Simulation summary

At the r²SCAN+rVV10 level, patrónite (VS$_4$) shows a net spin moment of 0.0 μ_B/atom.

According to r2SCAN meta-GGA, Hf6Fe5Ir in Cmmm has a net spin moment of 0.0 μ_B/atom.

According to r2SCAN meta-GGA, ZnCo2Ce in P63/mmc has a net spin moment of 0.0 μ_B/atom.

According to r2SCAN meta-GGA, SmNiIr in Imma, #74 (remark: 4f moments left out) has a net spin moment of 0.0 μ_B/atom.

According to r2SCAN meta-GGA, TaNiP in Pnma, #62 has a net spin moment of 0.0 μ_B/atom.

According to r2SCAN meta-GGA, PrNbO4 in C2/c (remark: 4f moments left out) has a net spin moment of 0.0 μ_B/atom.

According to r²SCAN+U, rutile MoO2 in P42/mnm has a net spin moment of 0.7 μ_B/atom.

At the r²SCAN+rVV10 level, β-Ca$_3$N$_2$ shows a net spin moment of 0.0 μ_B/atom.